When tetragonal TaFeCo2 (#123) is calculated with r2SCAN meta-GGA, the states at the Fermi level per eV per atom of its element (Ta 5d) is 0.21, the states at the Fermi level per eV per atom of its element (Fe 3d) is 0.82 and the states at the Fermi level per eV per atom of its element (Co 3d) is 0.62.
When Sr7Os4O19 (C2/m) is calculated with r2SCAN meta-GGA, the states at the Fermi level per eV per atom of its element (Sr 4d) is 0.039, the states at the Fermi level per eV per atom of its element (Os 5d) is 0.95 and the states at the Fermi level per eV per atom of its element (O 2p) is 0.21.